At the PBE+D3(BJ) level, HfVSe4 in C2/m shows an a-axis length of 13.42 Å, a cell length b of 3.534 Å, a cell parameter along the c axis of 6.140 Å, a crystal density of 6.977 g/cm3, an avg. NN distance rNN of 2.551 Å and a conventional unit cell angle β of 116.9 °.
According to PBEsol, WC-type tantalum carbide has an a-axis length of 3.023 Å, a cell parameter along the c axis of 2.860 Å, a crystal density of 14.16 g/cm3, an avg. NN distance rNN of 2.256 Å and a minimum distance between any two atoms of 2.256 Å. Experimentally, TaC (cubic, Fm-3m) has a density of 14.5 g/cm³ (293 K).
According to LDA, B₂NP in P4̄m2 (remark: doubtful: it includes the strain energy of another functional's geometry) has a ΔH_mix relative to BN (F4̄3m) and BP (F4̄3m) of 540.7 meV per atom.
According to LDA, La₃LuO₆(010) in Cm (7.7 Å slab) has a CBM depth below vacuum of 1.54 eV.
At the PBE+D3 level, the (010) surface of Li2AgBr3 in C2/m (6.0 Å film) shows a VBM depth below vacuum of 6.08 eV.
According to MS2, Al₃F₁₂Y in Im3̄m (remark: doubtful: it includes the strain energy of another functional's geometry) has a ΔEf of -3.53 eV atom⁻¹.
According to vdW-DF-cx, ordered In₀.₅Ga₀.₅Bi(001) in P4̄m2 (4.8 Å slab) (remark: doubtful) has an electronic density of states near the Fermi level (within about 0.2 eV) of 0.308 states/eV per atom.
According to r2SCAN, an isolated sheet of Ga₃In₃Se₄Te₂ has an a-axis length of 4.002 Å, a cell length b of 20.74 Å, an avg. NN distance rNN of 2.547 Å, a distance between the outermost atomic planes of 5.527 Å and an average distance from Ga to its 4 nearest neighbors of 2.548 Å.
According to PET-OMat-S (machine-learned potential), BiLiPd₂ in P4/mmm has an elastic stiffness coefficient c44 of 24.60 GPa and a polycrystalline Poisson's ratio ν (Hill average) of 0.409.
According to PBE+D3(BJ), a (101̄0)-oriented film of zinc sulphide (around 13 angstroms thick, outermost sulfur swapped out for tellurium) has a VBM depth below vacuum of 4.45 eV.
At the LDA level, ClNZn₂ in R3m (remark: doubtful: it includes the strain energy of another functional's geometry) shows a ΔEf of -0.46 eV atom⁻¹.
According to PBE, the point defect V_Si× (site 9 of 11) in Si₁₁Sn in Cm (36-atom cell, Si-rich growth conditions) has a defect formation enthalpy ΔHf of 3.38 eV.
At the HSE06 level, indium(III) sulfide(112̄0) in R3̄ (6.5 Å slab) shows a calculated Eg (direct) of 2.800 eV. In experiments on bulk In2S3 (β, I41/amd), the smallest direct gap is 2.03 eV (300 K, optical).
According to PBEsol, a neutral N interstitial in InAl4N5 in R-3m (40-atom cell, from the pure elements) has a defect formation enthalpy ΔHf of 4.43 eV.
According to SCAN, the point defect Sb_P× in ordered InP₀.₅Sb₀.₅ in R3m (28-atom supercell, referenced to the pure elements) (remark: doubtful: it includes the strain energy of another functional's geometry) has a defect formation enthalpy ΔHf of 0.14 eV.
At the LDA level, Mo₅Ti in P4/mmm shows an electronic density of states near the Fermi level (within about 0.2 eV) of 0.556 states/eV per atom.